| Formula | System | Theory | Remark | Result |
|---|---|---|---|---|
| Br/Si(100)-(2×1) (two Br per dimer, one on each atom) | one impact of a neutral 5 eV Cl atom, θ = 0°, impact point 0.1 Å from the uppermost Si atom, impact parameter 0.77 Å to an Br at +2.1 Å and 0.10 Å to an Si at 0 Å relative to the top, Ts = 0 K, depth positive below the highest host atom, negative above | r2SCAN molecular dynamics | one trajectory, not a mean | projectile kinetic energy Ek at time 78.4 fs 1.69 eV; projectile kinetic energy Ek at time 98.9 fs 1.72 eV; projectile kinetic energy Ek at time 119.8 fs 1.64 eV; projectile kinetic energy Ek at time 140.8 fs 1.59 eV; projectile kinetic energy Ek at time 182.8 fs 1.58 eV; projectile kinetic energy Ek at time 203.8 fs 1.57 eV |
| HfO₂(1̄11) (monoclinic, clean surface) | one impact of a neutral 25 eV Br atom, target at 0 K, bombarded at normal incidence, line of incidence 0.80 Å from O (1.2 Å below the surface) and 1.59 Å from Hf (1.2 Å below), depth zero at the highest host atom, negative on the vacuum side | r2SCAN molecular dynamics | one trajectory, not a mean | projectile kinetic energy Ek at time 1.2 fs 25.14 eV; projectile kinetic energy Ek at time 9.2 fs 25.31 eV; projectile kinetic energy Ek at time 17.3 fs 25.54 eV; projectile kinetic energy Ek at time 25.3 fs 25.20 eV; projectile kinetic energy Ek at time 33.5 fs 22.22 eV; projectile kinetic energy Ek at time 43.7 fs 11.94 eV |